formula  symmetry  system  method  remark  result
charge-compensated Nd-doped tetragonal HfO2 (P42/nmc) with Nd on 6.25% of cation sites and vacancies on 1.56% of O sites  -  -2% biaxial strain relative to the polar phase's (111) plane, lowest-energy orientation for this phase, one Hf30Nd2O63 SQS cell  HSE06 on r²SCAN+rVV10 geometries  the same calculation in r2SCAN+rVV10 missed its lab check; the tetragonal cell is distorted, and is tetragonal only on average  ΔE vs. polar Pca21 film 4.2 meV per formula unit
solid Fe2(acac)3(hfac)2  -  P-1 molecular crystal, primitive cell of 2 formula units, disorder represented by an ordered model  PBE0-D4//rev-vdW-DF2  the same calculation in rev-vdW-DF2 missed its lab check on differences between like compounds  sublimation energy excluding zero-point and thermal contributions 144.2 kJ mol⁻¹; enthalpy of sublimation at 298 K, estimated as the static sublimation energy minus 2RT 139.2 kJ mol⁻¹; dispersion component (D4) of the static energy of sublimation 163.0 kJ mol⁻¹
Au  Fm-3m  cleavage through a sheet of Ni on Au sites in the (111) plane, 3.39 Ni per nm² or 1 per 4 primitive cells of the plane, neutral cell, cut between atomic planes 2.38 Å apart  RPBE on rescaled r²SCAN geometries  the same calculation in r2SCAN missed its lab check; may be of another magnetic state  segregation energy per Ni atom from the bulk to the relaxed fracture surface (negative for an embrittler) 0.46 eV; relaxed (W_sep − W_sep,pure)/W_sep,pure 22.5 %
the gas-phase dissociative ionization e⁻ + Si(OH)(OMe)3 → Si(OH)(OMe)2 + OCH3⁺ (rearranged) + 2 e⁻  -  -  CCSD(T)//ωB97X-D3(BJ)  not checked against measurements  thermodynamic energy threshold E_thr at 0 K 12.56 eV
w-aluminium nitride  -  Li-for-Al substitution, charge -1, spin 1/2, about C3v symmetry, nucleus: N with 4 Al at 1.89 to 1.91 Å, 2.88 Å from the atom with the most spin, mean of 3 alike  HSE06  -  smallest-magnitude principal value of the ¹⁴N hyperfine tensor 1.22 MHz; intermediate-magnitude principal value of the ¹⁴N hyperfine tensor 1.26 MHz; A(¹⁴N) principal value (largest in magnitude) 8.40 MHz; core polarisation term of the ¹⁴N isotropic HFCC -2.20 MHz
bare (0001) β-Si3N4  -  C atom (bonded to 2 H, N and C; C-N 1.50 Å, C-C 1.52 Å) of intact adsorbed Hf(NEtMe)4, surface coverage 0.67 nm⁻²  r²SCAN ΔSCF on r²SCAN+rVV10 geometries  not checked against measurements; the surface is metastable, as it has a lower form; partly dissociated, with a bond stretched by over 18%  carbon 1s core-electron binding energy shift (ΔCEBE) from C bonded to 2 H, N and C in gaseous tetrakis(ethylmethylamino)hafnium -0.20 eV; initial-state component of the C 1s CLS relative to C bonded to 2 H, N and C in gaseous TEMAH 0.95 eV; final-state relaxation contribution to the C 1s XPS shift relative to C bonded to 2 H, N and C in the gas-phase Hf(NEtMe)4 molecule -1.15 eV
silicon carbodiimide nitride  Aea2  Re-for-C substitution  DD-RSH-CAM  spin-orbit coupling matters here, and is left out; less sure for a partly filled d or f shell; the carriers may be the host's own; a charge may not be stable  (2+/3+) triple donor level above the valence band 0.72 eV; (2+/3+) triple donor level below the conduction band 6.73 eV; (3−/−) transition level above the valence band 5.72 eV; (3−/−) transition level below the conduction band 1.74 eV
cobalt monosilicide  P213  unsupported 0.62-nm-thick nanosheet with (110) faces, made, 12 atomic planes, Si termination top and bottom (termination plane 0.58 Å above the next Co/Si plane), top face covered by 3.7 Cl/nm² in an ordered layer  PBEsol on rescaled r²SCAN geometries  not checked against measurements  adsorption energy per Cl atom relative to ½ Cl2 (negative = bound, no ZPE) -2.06 eV